At the r²SCAN level, cubic LiMg2Si (space group Fm-3m) shows a V/N of 17.8 Å³ per atom.
At the GGA-PBEsol level, tetragonal YNb2Rh2 (space group I4/mmm) shows a theoretical density of 8.96 g/cc and a DOS(EF) of 0.44 per eV per atom.
At the GGA-PBEsol level, YSbTe (space group P4/nmm) shows an electrical resistivity at 300 K of 25.6 micro-ohm cm.
According to Boltzmann equation in PET-MAD, on a structure that the potential relaxed and DFT didn't, cubic NaLuSi (space group F-43m) (temperature: 300, grain: 50) has a mean phonon thermal conductivity κph at 300 K from the Peierls-Boltzmann equation with a learned interatomic potential of 13.33 W/(m K), a lattice thermal conductivity (LTC) along the highest-LTC direction, MLFF-based BTE, 300 K of 13.33 W/(m K), a lowest principal lattice thermal conductivity (LTC) at 300 K from a phonon BTE calculation with a machine learning potential (MLP) of 13.33 W/(m K), a ratio of maximum to minimum directional lattice thermal conductivity at 300 K from the Boltzmann transport equation with a machine learning interatomic potential of 1.00, a directionally averaged lattice thermal conductivity κL of the isotopically pure crystal at 300 K from the phonon BTE with an ML potential of 13.34 W/(m K) and a phonon ⟨Γ/ω⟩ at 300 K (MLIP, BTE) of 1.4 %.
According to r2SCAN+rVV10, monoclinic BaCaAs2O7 (space group C2) has a formation enthalpy of -2.28 eV atom⁻¹.
According to r2SCAN+rVV10, tetragonal Bi6O4S5 (space group I4/mmm) has a theoretical density of 8.06 g/cc, an E_compound − E_competing phases of 6 meV/atom and an energy of cohesion of 3.69 eV atom⁻¹.
According to r2SCAN+rVV10, rhombohedral MgTlAs (space group R-3m) has a V/N of 26.3 Å³ per atom.
At the r2SCAN+D4 level, hexagonal SbBr3 (space group P63/mmc) shows a minimum splitting between the top two valence bands near the VBM of 0.04 eV, a hole effective mass in the lightest direction of 0.36 mₑ, a mh* along the heaviest direction of 6.08 mₑ, a vertical energy spacing from the valence band edge to the next band below of 0.32 eV and a limited electron DOS mass of 2.14 mₑ.